{"formula": "CaAlAsO (112̄0)", "sg": "P6₃mc", "case": "3.9 Å film", "xc": "r2SCAN+D3(BJ)", "conduction band minimum below the vacuum level [eV]": 2.32}
{"formula": "Cd₄STe₃", "sg": "Pmm2", "case": "bismuth dopant on a tellurium site (Bi_{Te}) (site 2 of 2), 1 in 12", "xc": "hybrid DFT (HSE06)", "remark": "doubtful: it includes the strain energy of another functional's geometry", "substitutional energy [eV]": 2.46}
{"formula": "K₂HgCl₄", "sg": "C2/m", "xc": "SCAN+rVV10", "remark": "doubtful: it includes the strain energy of another functional's geometry", "formation energy [eV/atom]": -1.62}
{"formula": "ZrSi2", "sg": "C2/c", "case": "In substituting for Si (next to 4 Si and 4 Zr), 1 in 20", "xc": "PET-MAD-S 1.6 (machine-learned potential)", "substitutional energy [eV]": 0.77}
{"formula": "SrCa₃O₄", "sg": "Pm3̄m", "case": "silver dopant on a strontium site (Ag_{Sr}), 1 in 4", "xc": "DFT (PBEsol)", "total spin magnetic moment of the cell [μ_B]": 1, "highest spin magnetic moment among all atomic sites [μ_B]": 0.342}
{"formula": "CuBSe₂ (010)", "sg": "Pna2₁", "case": "3.7 Å film", "xc": "DFT (r2SCAN)", "valence band maximum below the vacuum level [eV]": 5.15}
{"formula": "Ga₃Al₂P₄Sb (100)", "sg": "Imm2", "case": "7.9 Å film", "xc": "hybrid DFT (HSE06)", "valence band maximum below the vacuum level [eV]": 5.14}
{"formula": "LaYP₂", "sg": "P4/mmm", "case": "neutral phosphorus vacancy (V_{P}) (next to 4 La and 2 Y), 32-atom cell", "xc": "DFT (r2SCAN)", "average nearest-neighbor outward relaxation at the defect site [Å]": 0.065, "largest host-atom relaxation distance [Å]": 0.154}
{"formula": "Zn₂SiO₄ (100)", "sg": "I4̄2m", "case": "7.1 Å film", "xc": "DFT (r2SCAN)", "conduction band minimum below the vacuum level [eV]": 4.91}
{"formula": "Cd₇HgS₆Te₂", "sg": "P3m1", "case": "neutral sulfur vacancy (V_{S}) (site 6 of 6), 48-atom cell, from the pure elements", "xc": "optB88-vdW", "remark": "doubtful: it includes the strain energy of another functional's geometry", "energy of formation [eV]": 2.02}
{"formula": "HfTa2Nb2", "case": "(0001) film, about 10 Å thick (on the ordered crystal's own axes), with Mo for the outermost Ta", "xc": "hybrid DFT (HSE06)", "DOS within ~0.2 eV of E_F [states/eV per atom]": 0.757}
{"formula": "Sr2RuCuO6", "sg": "R3", "xc": "SevenNet-l3i5 (machine-learned potential)", "remark": "doubtful", "formation energy [eV/atom]": -1.63}
{"formula": "HfMo₂O₈", "case": "neutral molybdenum vacancy (V_{Mo}) in a sheet, 33-atom cell", "xc": "DFT (r2SCAN)", "out-of-plane distance between the outermost atoms [Å]": 6.861, "average nearest-neighbor outward relaxation at the defect site [Å]": -0.664, "largest host-atom relaxation distance [Å]": 1.987}
{"formula": "Ti₂NbCo (110)", "sg": "P4/mmm", "case": "6.4 Å film", "xc": "DFT (PBEsol)", "vacuum work function [eV]": 4.27}
{"formula": "HfSiO₄", "sg": "I4₁/amd", "case": "zinc dopant on a silicon site (Zn_{Si}), 1 in 8", "xc": "DFT (PBEsol)", "total spin magnetic moment of the cell [μ_B]": 2, "highest spin magnetic moment among all atomic sites [μ_B]": 0.295}
{"formula": "IrWO4", "sg": "I41md", "xc": "SCAN", "remark": "doubtful: it includes the strain energy of another functional's geometry", "energy relative to the composition-weighted average of IrO₂ and WO₂ in their P42/mnm forms [meV atom⁻¹]": 12.28}
{"formula": "VWAsP", "sg": "Pmn2₁", "xc": "PBEsol+DMFT", "largest paramagnetic-state d-shell local moment at long times [μ_B]": 0.262, "maximum short-time (τ = 0) d-shell moment [μ_B]": 1.883, "quasiparticle mass renormalisation": 1.204}
{"formula": "MgHOF", "sg": "Pnma", "case": "selenium dopant on an oxygen site (Se_{O}), 1 in 8", "xc": "DFT (r2SCAN)", "substitutional energy [eV]": 5.32}
{"formula": "HfTiSi", "sg": "Pnma", "case": "(010) surface, 3.6 Å film", "xc": "optB88-vdW", "remark": "doubtful: it includes the strain energy of another functional's geometry", "surface energy γ [J/m^2]": 2.27}
{"formula": "Mn₂B", "sg": "I4/mcm", "xc": "DFT (r2SCAN)", "DOS within ~0.4 eV of E_F [states/eV per atom]": 0.937}
{"formula": "Mg5Y3", "sg": "Cmmm", "case": "neutral Mg vacancy (site 1 of 3), 32-atom cell, Y-rich", "xc": "DFT (PBEsol)", "energy of formation [eV]": 1.33}
{"formula": "Mg₂LaSi₂", "sg": "I4/mmm", "case": "arsenic dopant on a silicon site (As_{Si}), 10% As", "xc": "vdW-DF", "DOS within ~0.4 eV of E_F [states/eV per atom]": 0.414}
{"formula": "VSn₂NbS₈", "sg": "P2/m", "case": "selenium dopant on a sulfur site (Se_{S}) (site 2 of 4), 1 in 16", "xc": "HISS", "total spin magnetic moment of the cell [μ_B]": 4, "highest spin magnetic moment among all atomic sites [μ_B]": 1.821}
{"formula": "Hf₃CrAl₃Ge₂", "sg": "P31m", "case": "neutral interstitial hafnium (Hfᵢ), 27-atom cell", "xc": "hybrid DFT (HSE06)", "DOS within ~0.4 eV of E_F [states/eV per atom]": 0.399}
{"formula": "Fr₂KAlCl₆ (110)", "sg": "Fm3̄m", "case": "15.0 Å film", "xc": "hybrid DFT (HSE06)", "calculated direct gap E_g,dir [eV]": 5.252}
{"formula": "Ga₆P₃As₂Sb", "sg": "Pm", "case": "neutral antimony-on-arsenic antisite defect (Sb_{As}) (site 1 of 2), 24-atom cell, from the pure elements", "xc": "MACE-MPA-0 (machine-learned potential)", "energy of formation [eV]": 0.53}
{"formula": "Ag3Cu2Al3", "sg": "P3m1", "case": "(11-20) surface, 7.1 Å film", "xc": "MS-B86bl", "vacuum work function [eV]": 4.18}
{"formula": "Ga₃Al₂PAs₄ (010)", "sg": "Cm", "case": "4.0 Å film", "xc": "DFT (r2SCAN)", "calculated direct gap E_g,dir [eV]": 2.168}
{"formula": "Ti₄Ni₄Ge₃Si₅", "sg": "Pm", "case": "cobalt dopant on a nickel site (Co_{Ni}) (site 1 of 4), 1 in 8", "xc": "r2SCAN+rVV10", "substitutional energy [eV]": 0.26}
{"formula": "KInCl₃", "sg": "R3̄", "xc": "SOGGA", "one-third of the trace of the high-frequency dielectric tensor": 3.556, "n_avg (long-wavelength limit, mean over directions)": 1.886}
{"formula": "In₅PAs₄ (100)", "sg": "I4/mmm", "case": "4.0 Å film", "xc": "DFT (r2SCAN)", "vacuum work function [eV]": 4.72}
{"formula": "HfTi₃Al₂", "sg": "P3̄m1", "case": "gallium dopant on an aluminum site (Ga_{Al}), 1 in 12", "xc": "PET-MAD-S 1.6 (machine-learned potential)", "substitutional energy [eV]": -0.24}